Simulation summary

compound & method & Ta-N distance in the transition state (breaking bond) [Å] & magnitude of the transition state's imaginary frequency (rigid slab) [cm-1] & net Bader charge on the adsorbate in the transition state [e] & zero-point correction to the forward barrier [eV] \\
\hline
dissociation of Ta(N(CH₃)₂)(NH)* into Ta(NH)* and N(CH₃)₂* on N-terminated ε-TaN(10-11) & rev-vdW-DF2 & 3.08 & 113 & -0.72 & -0.02 \\